Computed values

Q: What does PET-MAD-S 1.6 (machine-learned potential) give for a neutral native carbon interstitial in TaNbCN [R3m] (28-atom supercell, referenced to the pure elements)?
A: The ΔEf is 3.94 eV.

Q: What does PET-MAD-S 1.6 (machine-learned potential) give for a neutral lithium-on-germanium antisite defect in LiB4Ge [Pmmm] (24-atom supercell, referenced to the pure elements)?
A: The ΔEf is -2.09 eV.